{"formula": "the gas-phase reaction AsF3 → AsF2 + F", "xc": "PBE0-D3(BJ)", "As-F bond distance to the departing ligand in the reactant complex [angstrom]": 1.715, "total Mayer-Wiberg bond order to the leaving ligand": 0.73, "relaxed force constant of the dissociating bond [N/m]": 446, "Σq_Bader over the atoms of the leaving ligand, reactant state [e]": -0.69, "vertical bond dissociation energy, electronic energy only [kJ mol⁻¹]": 477}
{"formula": "gas-phase reaction AsMe2F → AsMe2 + F", "xc": "PBE0-D3(BJ)", "As-F bond distance to the departing ligand in the reactant complex [angstrom]": 1.765, "total Mayer-Wiberg bond order to the leaving ligand": 0.66, "relaxed force constant of the dissociating bond [N/m]": 368, "Σq_Bader over the atoms of the leaving ligand, reactant state [e]": -0.71, "vertical bond dissociation energy, electronic energy only [kJ mol⁻¹]": 448}